First-principles data

[DFT-r2SCAN] Al4Li20H7F25 in R3, no. 146: magnetic moment per atom = 0.00 Bohr magnetons per atom
[DFT-r2SCAN] RbAuO2 in Cmcm: magnetic moment per atom = 0.00 Bohr magnetons per atom
[r2SCAN+rVV10] anilite Cu7S4: shear modulus = 19 GPa, Young modulus = 52 GPa
[DFT-HSE06] γ-InSe in R3m: calculated smallest direct band-gap energy Eg,dir = 1.15 eV; vs measured: smallest direct gap = 1.35 eV (rhombohedral)